Simulation summary

## CdI2-type HfS2, 2D slab, 4-layer stack
optB88-vdW results
cleavage energy: 0.41 J/m²

## alpha-MgH2 (space group #136)
PET-OMat-S (machine-learned potential) results
bulk modulus: 50 GPa
experimental value: bulk modulus = 45 GPa (TiO2 type)

## cubic InAs (space group #216), neutral As vacancy (V_{As}), supercell of 32 atoms
r2SCAN results
remark: doubtful
net spin moment of the cell: 0.333 μB
largest spin moment on one atom: 0.015 μB

## La2O2Se (space group P-3m1)
PBEsol results
formation energy: -3.17 eV per atom

## Ir3Hf, (111)-oriented slab, ~9 Å thick
revPBE results
density of states within about 0.2 eV of the Fermi level: 1.063 states/eV per atom

## Cs2Ge2I2ClBr3 (space group P1)
LDA results
mean distance from I to its nearest neighbour: 2.854 Å

## Bi2Te3 (space group #166), 2D slab, 1-layer-thick film
HSE06 results
ionization potential: 5.74 eV
experimental value: Bi2Te3 (R-3m): ionisation energy = 5.3 eV (photoemission threshold)

## ordered Hf0.5Zr0.125Ti0.375S2 (space group #164)
PBE+D3(BJ) results
volume: 20.4 Å³ per atom

## hcp Fe (space group #194), substitutional W atom (W_{Fe}), with 4.17% tungsten
PBE results
remark: doubtful
density of states within about 0.4 eV of the Fermi level: 1.375 states/eV per atom

## ordered Cd0.5Zn0.5S (space group #160), (11-20) face, t_film = 3.9 Å
PW91 results
electron affinity: 3.42 eV

## Sn2S3Se (space group P1)
LDA results
remark: doubtful: it relaxed to a cell whose proportions differ from the given one's by over 8%
volume: 26.1 Å³ per atom

## AlGa2PAs2 (space group #156)
r2SCAN results
mean electron effective mass: 0.10 electron masses

## SnPbSSe (space group #160)
HSE06 results
theoretical smallest direct gap: 0.439 eV

## ordered Ba0.5Ca0.5HfO3 (space group #121)
mBJ results
remark: doubtful
hole mass (harmonic mean over directions): 1.753 m_e

## ordered Mg0.5Cd0.25Zn0.25O (space group #6), substitutional Cu impurity at the Zn site (Cu_{Zn}), 1 out of 4
PBE results
net spin moment of the cell: 0.999 μB
largest spin moment on one atom: 0.583 μB

## ordered In0.5Al0.5N (space group #122), (110) face, t_film = 6.6 Å
LDA results
ionization potential: 5.59 eV

## MoNbSi4 (space group #65), (100) face, t_film = 4.6 Å
PBE results
work function: 4.23 eV

## FeSr2H6 (space group #225), (111) face, t_film = 12.9 Å
PBE results
remark: doubtful
electron affinity: 1.24 eV

## zinc-blende BP (space group F-43m), (110) surface, 9.6 Å film
r2SCAN results
electron affinity: 5.04 eV

## AlGaO3 (space group #148), neutral Al vacancy (V_{Al}), 40-atom supercell, referenced to the pure elements
PBE results
remark: doubtful: it includes the strain energy of another functional's geometry
formation energy: 12.18 eV

## SnZnPAs (space group #9), (010) face, t_film = 12.3 Å
PET-OMAD-S (machine-learned potential) results
surface energy: 0.69 J/m²

## ordered In0.4Ga0.4Al0.2P0.4As0.6 (space group #8)
LDA results
mean electron effective mass: 0.05 electron masses

## Co2CaGe2 (space group #139), (101) face, t_film = 7.4 Å
PBE results
remark: doubtful
density of states within about 0.2 eV of the Fermi level: 0.570 states/eV per atom

## zincblende BiGa (space group #216), neutral interstitial O (O_{i}), 32-atom cell, Ga-rich growth conditions
MACE-MPA-0 (machine-learned potential) results
formation energy: -1.31 eV